According to r2SCAN with HSE06 band edges, aluminum replacing hafnium (Al_Hf) in SrHfSi3O9 in #188 (in the growth regime where the defect forms most readily) (remark: further charges may be stable) has a ΔE_f(q = 0) with the Fermi energy at the VBM of 1.85 eV and a ΔE_f(q = -1) with the Fermi energy at the VBM of 3.71 eV.

According to r2SCAN with spin–orbit coupling, HfVAl2 in #123 has a Hf orbital moment for magnetization along the a axis of -0.021 Bohr magnetons.

According to r2SCAN with spin–orbit coupling, Sc3Zr3FeBi2 in P-62m has a Fe orbital moment for magnetization along the c axis of 0.059 Bohr magnetons, a Sc orbital moment for magnetization along the a axis of -0.006 Bohr magnetons, a Zr orbital moment for magnetization along the a axis of -0.005 Bohr magnetons and a Fe orbital moment for magnetization along the a axis of 0.044 Bohr magnetons.

According to r2SCAN, 197Au Mössbauer spectroscopy of Sr8RhAu2In in #10 has a gold quadrupole splitting Δ of 0.64 mm/s, an EFG tensor eigenvalue V_zz for Au of 6.01 ×10²¹ V/m² and an EFG asymmetry parameter η at the Au site of 0.17.